{"compound": "europium(II) borohydride (Eu(BH₄)₂)", "space_group": "Pbcn", "method": "r2SCAN", "magnetization M [μB/atom]": 0.6}
{"compound": "natisite-type lithium vanadyl silicate", "method": "r2SCAN+U", "magnetization M [μB/atom]": 0.0}
{"compound": "TiCrAl₆ intermetallic", "space_group": "P4/mmm", "method": "r2SCAN", "magnetization M [μB/atom]": 0.0}
{"compound": "Sc₇Zr₅ intermetallic", "space_group": "Cm", "method": "r2SCAN", "magnetization M [μB/atom]": 0.1}
{"compound": "ytterbium(III) chloride (YbCl₃)", "space_group": "P4₂/mnm", "method": "r2SCAN+rVV10", "magnetization M [μB/atom]": 0.0}
{"compound": "nickel sulfide (Ni₃S₈)", "space_group": "R3̄", "method": "r2SCAN", "magnetization M [μB/atom]": 0.1}
{"compound": "sodium lithium ruthenium oxide (Na₃LiRuO₅)", "space_group": "P1̄", "method": "r2SCAN", "magnetization M [μB/atom]": 0.0}
{"compound": "cesium nickel indium fluoride (Cs₂Ni₃InF₁₂)", "space_group": "R3̄m", "method": "r2SCAN+U", "magnetization M [μB/atom]": 0.0}